First-principles data

With RPBE//rev-vdW-DF2, we obtain for dissociation of adsorbed SiCl3 into SiCl2* and Cl* on Si-terminated CoSi2(111) (remark: not checked against measurements) a reaction energy (each species adsorbed separately) of 0.08 eV. With HSE06, we obtain for V_O in amorphous In-Ga-Zn-O (In:Ga:Zn = 2:1:1 at. ratio) (171-atom sample no. 3) (remark: a learned potential made the glass; not checked against measurements; the RPA puts such levels lower in energy) a transition level below conduction band (+2/0, between each charge's most stable site) of -0.33 eV. Calculations on the reaction [C2H3O2]* + HfCp2Cl2 → Cl* + [C2H3O2]Hf(C5H5)2Cl* (HfCp2Cl2 = dichlorobis(cyclopentadienyl)hafnium) at a full inhibitor layer of acetic acid (bound by AcOH + OH* → C2H3O2* + H2O; 6.7 per nm²) on OH-terminated amorphous HfO2 (6.7 OH nm⁻²) (1.19 nm² cell) with HSE06-D3(BJ)//r²SCAN+rVV10 (remark: not checked against measurements; a higher saddle may lie on the way; an unconfirmed saddle; one patch of a glass that a learned potential made) yield a transition-state energy (relative to the separated reactants) of 0.35 eV and an activation barrier (from the adsorbed state) of 1.33 eV. With r²SCAN+rVV10, we obtain for rock salt-type AlN:Zn,Ti (25% Zn, 25% Ti, relative to all cations) (stress-free, one quasi-random Al24Zn12Ti12N48 cell) (remark: not checked against measurements) a lattice constant a of 4.165 Å. With CCSD(T)//ωB97X-D3(BJ), we obtain for the gas-phase dissociative electron attachment e⁻ + BBr3(SMe2) → BBr2(SMe2) + Br⁻ (remark: not checked against measurements) a thermochemical threshold energy at 0 K of 0.67 eV. Calculations on a vacancy of Zn in wurtzite ZnO (P63mc) (net spin 1 μB at charge -1 and 0 μB at charge -2) with HISS (remark: such values missed their lab check) yield an emission width at 0 K (electron capture at charge -1) of 0.49 eV and an emission width at 0 K (hole capture at charge -2) of 0.42 eV. With PBEsol + Boltzmann transport with a constant mean free path, we obtain for TaNiTe2 (Pmna) (r2SCAN structure, axes c < b < a) (remark: the same calculation in r2SCAN missed its lab check; without dispersion, so weakly bound layers or chains may lie too far apart; so anisotropic that a polycrystal's value can lie far from the mean) an ordinary weak-field Hall coefficient at 295 K (negative if electron-like) (field along a) of -7.15 ×10⁻¹⁰ m³/C, an ordinary weak-field Hall coefficient at 295 K (negative if electron-like) (field along b) of 8.58 ×10⁻¹⁰ m³/C, an ordinary weak-field Hall coefficient at 295 K (negative if electron-like) (field along c) of -8.49 ×10⁻¹⁰ m³/C and an ordinary weak-field Hall coefficient at 295 K (negative if electron-like) (averaged over directions) of -2.35 ×10⁻¹⁰ m³/C. With r²SCAN-D4//ωB97X-D3(BJ), we obtain for the gas-phase dissociation Mg(EtCp)2 → Mg(EtCp) + EtCp (remark: not checked against measurements) a bond dissociation energy at 0 K of 3.23 eV. With rev-vdW-DF2, we obtain for Si(nPr)Cl3 adsorbed on W(110), with half a layer of O in threefold hollows (2×1) (coverage 0.88 per nm², intact) (remark: not checked against measurements; at best metastable, as a reacted form is lower in r2SCAN+rVV10) an adsorption energy (negative if bound) of -0.65 eV. With r²SCAN ΔSCF on r²SCAN+rVV10 geometries, we obtain for a surface Si atom (bonded to F and 3 N; 1.3 Å below the surface's top heavy atom; one of 9 alike) of β-Si3N4(0001) with 6.0 F and 6.0 NH per nm² (remark: its lab check passed, but had no case like this) a core-level Si 2p3/2 binding energy (from the vacuum level, calibrated to one measured line) of 107.45 eV, a core-level Si 2p3/2 binding-energy shift (relative to the substrate's own line) of 0.66 eV, an initial-state part of the Si 2p3/2 shift (relative to the substrate's own line) of 0.20 eV and a final-state (screening) part of the Si 2p3/2 shift (relative to the substrate's own line) of 0.46 eV. Calculations on a Ga atom (bonded to 5 O; 3.62 Å from the defect) at an O vacancy (charge +2; the missing O was bonded to 1 In and 2 Ga; nearest metals In at 2.3 Å, Ga at 2.5 Å, Zn at 2.9 Å, Ga at 3.1 Å and Ga at 3.5 Å) in amorphous InGaZnO4 of low density (5.53 g/cm³) with LAK on r²SCAN geometries (remark: such values missed their lab check; a learned potential made the glass) yield a quadrupole coupling C_Q of ⁷¹Ga of -18.3 MHz. With LC-ωPBE-D3(BJ)/SMD//B3LYP-D4, we obtain for HF2⁻-mediated Si–N bond scission in aqueous solution at a Si(OH)-NH vertex of the Si4(NH)6 cage (silicon nitride cluster model, H on the other vertices) (3 further explicit waters, etchant at 1 mol/L, direct path with no adduct) (remark: this method missed its lab check) a Gibbs energy of the reactant complex relative to the separated reactants (25 °C) of 8.0 kJ/mol, a Gibbs energy of the transition state relative to the separated reactants (Si-F forms and Si-N breaks, 25 °C) of 33.1 kJ/mol and a Gibbs energy of the product complex relative to the separated reactants (25 °C) of -93.1 kJ/mol. With RPBE//rev-vdW-DF2, we obtain for cyclo-CH2CHCHCHCHCH_ads at the Ru(10-11) surface (remark: the same calculation in rev-vdW-DF2 missed its lab check) a formation energy (against CH4(g) and H2(g)) of 6.25 eV. Calculations on gaseous Si2Me6 (name: hexamethyldisilane) with ωB97M-V without VV10//ωB97X-D3(BJ) (remark: not checked against measurements) yield a mean static electronic polarizability of 19.6 Å³. With ωB97M-V//ωB97X-D3(BJ), we obtain for the gas-phase dissociation 2-C5F8⁺ → CF3CCCF2CF2 + F⁺ (parent molecule: octafluoro-2-pentyne) (remark: not checked against measurements) a dissociation energy at 0 K of 11.11 eV. Calculations on one NH3 molecule in low-density a-SiO2 (at one cell's bottleneck, in a ring of 9 Si and 9 O atoms, centred 2.8 Å from the nearest atom of the undisturbed glass, closest contact H to O 2.33 Å, at the transition state) with r²SCAN+rVV10 (remark: the glass is a bond-switching model; one of the path's saddles is unconfirmed, so the barrier may be too low; a lower path may be missing; the top is approximate, as no saddle converged) yield a harmonic wavenumber of the guest with the glass held still (highest mode) of 3600 cm-1, a harmonic wavenumber of the guest with the glass held still (2nd highest mode) of 3570 cm-1, a harmonic wavenumber of the guest with the glass held still (3rd highest mode) of 3460 cm-1, a harmonic wavenumber of the guest with the glass held still (4th highest mode) of 1650 cm-1, a harmonic wavenumber of the guest with the glass held still (5th highest mode) of 1630 cm-1 and a harmonic wavenumber of the guest with the glass held still (6th highest mode) of 1070 cm-1. Calculations on the reaction RhCp(CO)2* + O* → Rh(cyclo[CCHCHCHCH])(CO)2* + OH* on Rh(111) precovered with 10.2 O per nm² (1.57 nm² cell) with r²SCAN+rVV10//rev-vdW-DF2 (remark: the same calculation in rev-vdW-DF2 missed its lab check on clean surfaces' barriers; the slab's lower magnetic state isn't used; the clean surface's cell may differ in width; it binds differently on the clean surface) yield an energy of the transition state less that on the clean surface, both relative to the gas of 2.20 eV. With harmonic transition-state theory on RPBE//rev-vdW-DF2, we obtain for the reaction AlH3(N(CH3)3)* → AlH3* + N(CH3)3* on Mo(110) precovered with 10.7 F per nm² (1.12 nm² cell) (remark: the layer rearranges into a higher form than its reference, and a lower one may exist; an adsorbed state may be short-lived; it may split as it lands; the layer has a lower arrangement that the search missed; the barrier may be too high, as the path starts above the reactants' lowest state; only an estimate, as no saddle converged; may be too fast, as any rise to the separated fragments isn't counted) a log10 of the forward rate constant in s⁻¹ (200 °C) of -5.5, a log10 of the forward rate constant in s⁻¹ (300 °C) of -2.2 and a log10 of the forward rate constant in s⁻¹ (400 °C) of 0.1. With r²SCAN with HSE06 band edges + a polaron self-interaction correction, we obtain for a Zn substitutional on Ga in ordered Ga0.125Al0.875N (Cm, monoclinic) (an ordered alloy) (remark: such peaks were too low in GaN; this method missed its lab check on levels) an emission peak if radiative (electron capture at charge 0) of 3.45 eV. With r2SCAN, we obtain for Pd on Ti's site at the I2 stacking fault on (0001) in Ti (P63/mmc) (remark: this method missed its lab check; this method probably overstates the magnetism) a change in the fault energy per 1% of sites (estimated for a dilute random solution) of -18.6 mJ/m². With PBEsol, we obtain for Mo at a substitutional site in face-centered cubic Au (remark: this method missed its lab check) a change in formation energy at a hydrostatic volume change of -1.5% of -13 meV, a change in formation energy at a hydrostatic volume change of +1.5% of 11 meV, a change in formation energy at -2% biaxial strain in the (111) plane of -53 meV, a change in formation energy at +2% biaxial strain in the (111) plane of -17 meV, a change in formation energy at -1% strain under uniaxial stress along [100] of -3 meV and a change in formation energy at +1% strain under uniaxial stress along [100] of -4 meV. With PBEsol + transition-state theory with r²SCAN vibrations, we obtain for Cu_Al–V_Al defect complex in Cu3Al (Pmmn, orthorhombic) (with the a axis shorter than b) (remark: the same calculation in r2SCAN missed its lab check on diffusion in compounds; its lowest form is Cu vacancy plus 2 × Cu on Al's site; a lower path may exist) a log10 of the defect's own diffusion coefficient in cm²/s at 300 °C (along c) of -12.0. With HSE06 + Boltzmann transport with a constant mean free path, we obtain for FeB-type ZrSi (r2SCAN structure, axes b < c < a) (remark: the same calculation in r2SCAN missed its lab check) an apparent carrier density from the size of the mean Hall coefficient at 295 K of 0.583 ×10²² cm⁻³ and a Hall mobility at 295 K per nm of mean free path of 3.26 cm²/(V s). Calculations on the monocation [Bi(H2PO4)(OH)(H2O)4]⁺ in water solution (pentagonal pyramidal, singlet, ligand bound by 1 phosphoryl O, protonated at phosphoryl O ×2; ligand, in any protonation state: phosphate) with ωB97M-V/SMD//B3LYP-D4 with 12 explicit outer waters yield a total intrinsic atomic orbital charge on the outer waters of 0.32 e.